The (01-18) surface of Ti4CN3 (R-3m) (ending in Ti4CN3 over Ti4CN3) was studied in r²SCAN, where its electron work function equals 3.04 eV.
A zinc interstitial in Zn4B6O13 (I-43m) was studied in r²SCAN with HSE06 band edges (remark: further charges may be stable), where its double donor level (+/2+) above E_v equals 3.16 eV, its double donor level (+/2+) below E_c equals 2.32 eV, its donor level (0/+) above E_v equals 3.71 eV and its donor level (0/+) below E_c equals 1.77 eV.
Within HSE06, Tl4SrMn3F12(100) (Im-3m) (terminated by F over Tl4F2, from the bulk band edges) is found to have an electron affinity of 1.85 eV.
Within r²SCAN with HSE06 band edges, a hydrogen interstitial defect in Cu2MgSiSe3S (Cm) (in the growth that favours it most) is found to have a formation energy with the Fermi level at midgap of 1.74 eV.